Within HISS, Ca3Sn5 (space group Cmcm) is found to have a density of states within about 0.4 eV of the Fermi level of 0.309 states/eV per atom.